Calculated properties

crystal; symmetry; method; remark; volume [Å^3/atom]
VGe3; Pm-3n; SCAN; doubtful; 16.1